Within r²SCAN, Zr₆Co₄AgAu (I4/mmm) is found to have an E_mix (ref. Zr₃Co₂Au and Zr₃Co₂Ag, both P4/mmm) of 56.12 meV atom⁻¹.